Simulation summary

wurtzite GaN in #186, Li substitutional on Ga adjacent to a Sn substitutional on Ga, charge 0, C1 symmetry, local vibrational mode: the 4th highest of 5, in a phonon gap by r2SCAN meta-GGA -> share of the mode's kinetic energy (on the defect's Li) 0.32, share of the mode's kinetic energy (on an N 1.99 Å from the defect's Li) 0.22, share of the mode's kinetic energy (on a nearby Ga, the higher in share of 2 such) 0.08, share of the mode's kinetic energy (on a nearby Ga, the lower in share of 2 such) 0.07, share of the mode's kinetic energy (on an N 1.98 Å from the defect's Li) 0.06, share of the mode's kinetic energy (on an N 2.19 Å from the defect's Li) 0.04